Computed values

1. palladium selenide Pd₃Se₂ (space group Cmcm), (100) slab, t_film = 7.1 Å: MACE-MPA-0 (machine-learned potential) surface formation energy 0.5 J/m^2